Formula; System; Functional; Remark; net charge on S from ground-state IAO population analysis [e]
all-amorphous HfO2-on-In2O3 stack; "added S atom (bonded to 1 O at 1.64 Å, 1 In at 2.69 Å and 2 Hf at 2.71 to 2.74 Å; 2.6 Å into the amorphous HfO2 from the interface) at an O vacancy with added S (charge +2; 2.6 Å into the amorphous HfO2 from the interface) in a stack"; HSE; "one small model of the interface; includes a wider rearrangement of the stack"; 0.18